Computed values

- hexagonal CaFCl (P63/mmc), neutral vacancy on the Ca sublattice, supercell of 24 atoms: PBE (remark: doubtful) total spin moment per cell 2 μB, largest atomic spin magnetic moment 0.203 μB
- GeSi3O8 (Immm), Fe substituting for Si (site 1 of 2), 1 in 9: r2SCAN (remark: doubtful) total spin moment per cell 2 μB, largest atomic spin magnetic moment 1.703 μB
- HfTi2Si3C6 (P31m), B substituting for C (next to 3 Si and 1 Ti), 16.7% B: TASK total spin moment per cell 0.997 μB, largest atomic spin magnetic moment 0.234 μB
- orthorhombic MgH2 (Imma), neutral vacancy on the H sublattice (2-fold site), supercell of 72 atoms: PBE total spin moment per cell 1.001 μB, largest atomic spin magnetic moment 0.053 μB
- orthorhombic InGaAl2N4 (Pmm2), neutral vacancy on the Ga sublattice, supercell of 32 atoms: r2SCAN total spin moment per cell 3 μB, largest atomic spin magnetic moment 0.551 μB
- 2H-SnS2, Sb incorporated on the Sn sublattice, substituted fraction x = 1/9: optB88-vdW (remark: doubtful) total spin moment per cell 0.480 μB, largest atomic spin magnetic moment 0.071 μB
- BiSbSe3, Ti incorporated on the Bi sublattice in a sheet, substituted fraction x = 1/4: LAK total spin moment per cell 1 μB, largest atomic spin magnetic moment 0.865 μB
- orthorhombic HfTiO4 (Pmc21), N incorporated on the O sublattice (next to 2 Ti), 12.5% N-doped: PBE0 total spin moment per cell 1 μB, largest atomic spin magnetic moment 0.611 μB
- SrSnO3 (R-3), In substituting for Sn, 1 in 6: revTPSS total spin moment per cell 1 μB, largest atomic spin magnetic moment 0.140 μB
- MnS (R-3m), neutral Mn vacancy, 28-atom cell: PBE (remark: doubtful: the moment doesn't fit the electron count, so bands are partly filled on this k-mesh) total spin moment per cell 3.847 μB, largest atomic spin magnetic moment 4.020 μB
- monoclinic CsH2PO4 (P21/m), neutral O self-interstitial, supercell of 32 atoms: r2SCAN total spin moment per cell 2 μB
- trigonal MgCdZnO3 (P3m1), N incorporated on the O sublattice (next to 3 Cd and 1 Mg), substituted fraction x = 1/18: PBEsol total spin moment per cell 1.04 μB, largest atomic spin magnetic moment 0.511 μB
- orthorhombic AgCd2AlTe4 (Amm2), Fe incorporated on the Cd sublattice (site 2 of 2), 25% Fe-doped: PBEsol (remark: doubtful: the moment doesn't fit the electron count, so bands are partly filled on this k-mesh) total spin moment per cell 3.714 μB, largest atomic spin magnetic moment 3.005 μB
- rhombohedral Cd2HgZn2S5 (R3m), neutral vacancy on the Cd sublattice (site 2 of 2), supercell of 30 atoms: r2SCAN (remark: doubtful: the moment doesn't fit the electron count, so bands are partly filled on this k-mesh) total spin moment per cell 1 μB, largest atomic spin magnetic moment 0.203 μB
- monoclinic MgSiO3 (C2/m), Al incorporated on the Si sublattice, 25% Al-doped: rev-vdW-DF2 total spin moment per cell 1 μB, largest atomic spin magnetic moment 0.398 μB
- monoclinic LaScSi2O7 (C2), N incorporated on the O sublattice (site 3 of 4), 4.76% N-doped: PBEsol total spin moment per cell 1 μB, largest atomic spin magnetic moment 0.692 μB
- monoclinic AlTaO4 (P2/c), Zr incorporated on the Ta sublattice, substituted fraction x = 1/4: PBEsol (remark: doubtful: the moment doesn't fit the electron count, so bands are partly filled on this k-mesh) total spin moment per cell 0.863 μB, largest atomic spin magnetic moment 0.085 μB
- wurtzite AlN (P63mc), neutral vacancy on the N sublattice, supercell of 36 atoms: PBE+D3(BJ) total spin moment per cell 0.999 μB, largest atomic spin magnetic moment 0.038 μB
- GaAl3P4 (P1), neutral P vacancy (site 2 of 4), 32-atom cell: PBEsol (remark: doubtful: it relaxed to a cell whose proportions differ from the given one's by over 8%) total spin moment per cell 0.908 μB, largest atomic spin magnetic moment 0.113 μB
- trigonal GaAl5Sb6 (P3m1), neutral Sb self-interstitial, supercell of 36 atoms: PBE+D3 (remark: doubtful) total spin moment per cell 0.332 μB, largest atomic spin magnetic moment 0.088 μB
- β-Si3N4 (P63/m), neutral N self-interstitial, supercell of 28 atoms: PBE+D3(BJ) total spin moment per cell 1 μB, largest atomic spin magnetic moment 0.291 μB
- orthorhombic VOCl (Pmmn), Se incorporated on the Cl sublattice, 25% Se-doped, under +1.5% (001) epitaxial strain: r²SCAN+D3(BJ) total spin moment per cell 7 μB
- rhombohedral LaY2AlO6 (R3), N incorporated on the O sublattice (next to 1 Al, 1 La and 2 Y), 16.7% N-doped: PW91 total spin moment per cell 1 μB, largest atomic spin magnetic moment 0.723 μB
- MgCl2 (P42/mnm), Te substituting for Cl, under -1% of biaxial strain in the (001) plane, 1 in 16: PBE total spin moment per cell 1 μB, largest atomic spin magnetic moment 0.457 μB
- alpha-AlF3 (R-3c), neutral F vacancy, 32-atom cell: LDA total spin moment per cell 1 μB, largest atomic spin magnetic moment 0.076 μB
- tetragonal InHF2 (P4/mmm), O incorporated on the F sublattice, 25% O-doped: PBE+D2 total spin moment per cell 0.991 μB, largest atomic spin magnetic moment 0.779 μB
- Ba3CaF4Cl4 (I4mm), neutral Cl vacancy (13-fold site), 24-atom cell: WC total spin moment per cell 1 μB, largest atomic spin magnetic moment 0.017 μB
- monoclinic InAlPAs (Pm), Sn incorporated on the As sublattice (site 2 of 3), substituted fraction x = 1/6: PBE (remark: doubtful) total spin moment per cell 0.270 μB, largest atomic spin magnetic moment 0.033 μB
- Pb2ZrTiO6 (P4mm), In substituting for Pb (site 2 of 2), 1 in 8: LDA (remark: doubtful) total spin moment per cell 0.929 μB, largest atomic spin magnetic moment 0.598 μB
- trigonal WMo3S6Se2 (P3m1), P incorporated on the Se sublattice (next to 3 Mo), 16.7% P-doped: r²SCAN+rVV10 (remark: doubtful) total spin moment per cell 0.271 μB, largest atomic spin magnetic moment 0.056 μB
- C, B substituting for C in a sheet, under +3.2% of biaxial strain in its plane, 1 in 32: PBEsol (remark: doubtful) total spin moment per cell 0.500 μB, largest atomic spin magnetic moment 0.016 μB
- hexagonal InAlO2 (P63/mmc), Pt incorporated on the In sublattice, substituted fraction x = 1/8: PBEsol (remark: doubtful) total spin moment per cell 0.250 μB, largest atomic spin magnetic moment 0.009 μB